B4NP2As (Cm); GGA-PBEsol; electronic density of states near the Fermi level (within about 0.4 eV) 0.057 states/eV per atom
NiI3 (R-3), isolated sheet, 2L; rVV10 (remark: doubtful: the cells may differ in a second way, such as a distortion that only some of them made, so their differences needn't come from the stated change); electronic density of states near the Fermi level (within about 0.2 eV) 0.841 states/eV per atom
Cu3Y3CdMg2 (Amm2); DFT-LDA; electronic density of states near the Fermi level (within about 0.4 eV) 0.805 states/eV per atom
TaKO3 (Pm-3m), iridium atom occupying a tantalum lattice site, 1 of 7 replaced; HSE (remark: doubtful: it includes the strain energy of another functional's geometry); ΔE_sub 9.44 eV
PtNbGe (P-6m2), (11-20) facet, slab thickness = 10.8 Å; DFT-LDA; work function 5.04 eV
MoTa3C2 (P3m1), neutral vacancy on the carbon sublattice (next to 3 Mo and 3 Ta), 24-atom supercell, referenced to the pure elements; r²SCAN; energy of formation 2.71 eV
Fe3B2 (P4/mbm), nickel atom occupying an iron lattice site (4-fold site), 1 of 24 replaced; r²SCAN; ΔE_sub -0.04 eV
Sc2IrPd3Si4 (P-4m2), neutral Ir vacancy, 40-atom cell, from the pure elements; rMS-RPBEl (remark: doubtful: it includes the strain energy of another functional's geometry); energy of formation 2.64 eV
ReZnF6 (R-3), aluminum atom occupying a zinc lattice site, 1 of 4 replaced; GGA-PBEsol; ΔE_sub -2.34 eV
La2SbSe (P4/mmm); GGA-PBEsol; electronic density of states near the Fermi level (within about 0.4 eV) 0.427 states/eV per atom
V2ZrHfC3N (P2/m); PET-OMAD-S (machine-learned potential); transverse wave speed cT in a polycrystalline solid 4.565 km/s; Debye temperature derived from elastic moduli 690.3 K
Cr2Ta2C3 (P-1), Zr substituting for Ta, 1 in 10; r2SCAN+SOC (remark: doubtful: it includes the strain energy of another functional's geometry); ΔE_sub -0.63 eV
Sn3Ge2SiN8 (R3m), neutral vacancy on the germanium sublattice (6-fold site), periodic cell with 56 atoms; r²SCAN; mean outward NN displacement Δr around the defect 0.223 Å; largest atomic shift in the host crystal 0.239 Å
Rh4ZrY3 (P4/mmm), strontium atom occupying an yttrium lattice site (14-fold site), 1 of 12 replaced; HSE; ΔE_sub 1.61 eV
PbUO4 (Pbcm); HSE; lattice parameter a 5.588 Å; b 7.979 Å; c-axis length 8.249 Å
Mo5B2P (Fmmm), gallium atom occupying a boron lattice site, 1 of 8 replaced; r2SCAN-L; electronic density of states near the Fermi level (within about 0.4 eV) 0.673 states/eV per atom